Computed values

We ran r²SCAN+SOC on Y2SiSe (space group P4/mmm) and found that its formation energy is -1.53 eV/atom.
We ran r²SCAN+D3(BJ)-ATM on monoclinic Hg1 S1 Se1 Zn1 (space group No. 9) and found that its formation energy is -0.59 eV/atom.
We ran HSE06 hybrid DFT on orthorhombic Fe1 Nb1 O4 (space group No. 30) (remark: not the ground state) and found that its formation energy is -2.32 eV/atom.
When Cs2MgGeTe4 (space group I-42m) is calculated with DFT (PBEsol), the formation energy is -0.70 eV/atom.
We ran HSE06 hybrid DFT on CaIn2PbBr6 (space group R3) and found that its formation energy is -1.29 eV/atom.
We ran PET-OMat-S (machine-learned potential) on tetragonal Ge1 Hg2 P4 Si1 (space group No. 82) and found that its formation energy is -0.02 eV/atom.
We ran r2SCAN meta-GGA on tetragonal As1 P1 Ta1 (space group No. 129) and found that its formation energy is -0.47 eV/atom.
When monoclinic ordered InP0.5Sb0.5 (space group No. 8) is calculated with r²SCAN+SOC, the formation energy is -0.28 eV/atom.
When Rb2Te5 (space group C2/m) is calculated with vdW-DF3-opt1 (remark: doubtful: it includes the strain energy of another functional's geometry), the formation energy is -0.54 eV/atom.
When rhombohedral Ag1 Au1 F6 (space group No. 148) is calculated with r²SCAN+SOC, the formation energy is -1.23 eV/atom.
When rhombohedral Cd1 Ga1 Sb1 Se1 (space group No. 160) is calculated with DFT (PBEsol), the formation energy is -0.33 eV/atom.
We ran TM on CaLaSi2 (space group Amm2) and found that its formation energy is -0.72 eV/atom.
We ran DFT (PBEsol) on Nb4CSb2P (space group P-3m1) and found that its formation energy is -0.51 eV/atom.
When rhombohedral Al2 La2 Se1 (space group No. 166) is calculated with DFT-LDA, the formation energy is -1.09 eV/atom.
We ran PET-OMat-S (machine-learned potential) on monoclinic Nb5 W1 (space group No. 12) and found that its formation energy is 0.00 eV/atom.
When Ti4Ni3PtGe4 (space group P-43m) is calculated with MS0, the formation energy is -0.81 eV/atom.
We ran DFT-LDA on Al3N2As (space group P63mc) and found that its formation energy is -0.94 eV/atom.
We ran PET-OMAD-S (machine-learned potential) on CdIn4P4Se (space group R3m) and found that its formation energy is -0.27 eV/atom.
We ran vdW-DF2 on hexagonal As1 Pt1 Sr1 (space group No. 187) and found that its formation energy is -1.08 eV/atom.
We ran DFT (PBEsol) on orthorhombic Ag3 Nb1 Se2 Te2 (space group No. 35) and found that its formation energy is -0.30 eV/atom.
We ran DFT-LDA on cubic Ag1 Cu1 In1 Sc1 (space group No. 216) (remark: doubtful: it includes the strain energy of another functional's geometry) and found that its formation energy is -0.34 eV/atom.
When trigonal C2 N1 Ti3 (space group No. 164) is calculated with r²SCAN-L (remark: doubtful: it includes the strain energy of another functional's geometry), the formation energy is -1.33 eV/atom.
We ran PET-MAD-S 1.6 (machine-learned potential) on orthorhombic ordered RbBr0.75I0.25 (space group No. 65) and found that its formation energy is -2.03 eV/atom.
We ran AM05 on BaZnSbH (space group P3m1) and found that its formation energy is -0.69 eV/atom.
When tetragonal As1 Br2 Cl4 Cs2 Na1 (space group No. 139) is calculated with r2SCAN meta-GGA, the formation energy is -1.64 eV/atom.
When Mg6LaHf (space group P4/mmm) is calculated with DFT (PBEsol), the formation energy is 0.05 eV/atom.
We ran HSE06 hybrid DFT on orthorhombic Al3 Au2 Hf1 Ir1 Ti2 (space group No. 38) and found that its formation energy is -0.73 eV/atom.
We ran PET-OMAD-S (machine-learned potential) on hexagonal Hf2 N2 Te1 (space group No. 194) and found that its formation energy is -1.57 eV/atom.
When rhombohedral Cd6 Hg1 Se3 Te4 (space group No. 160) is calculated with TM (remark: doubtful: it includes the strain energy of another functional's geometry), the formation energy is -0.35 eV/atom.
We ran DFT-LDA on monoclinic Ga4 O8 Si1 (space group No. 12) (remark: doubtful: it includes the strain energy of another functional's geometry) and found that its formation energy is -2.42 eV/atom.
We ran r2SCAN meta-GGA on tetragonal Al1 Mo1 Pd6 (space group No. 123) and found that its formation energy is -0.33 eV/atom.
We ran PET-MAD-S 1.6 (machine-learned potential) on orthorhombic ordered Ga0.2Al0.8As (space group No. 44) and found that its formation energy is -0.58 eV/atom.